When the reaction EtOH → C2H5O* + H* (by C-H scission; EtOH = ethanol) on pristine Mo(110) (supercell area of 1.12 nm²) is calculated with r2SCAN+rVV10, the Bader net atomic charge of the reacting Mo at the saddle point is 0.20 e, the Bader net atomic charge of the reacting C at the saddle point is 0.23 e and the Bader net atomic charge of the reacting H at the saddle point is -0.19 e.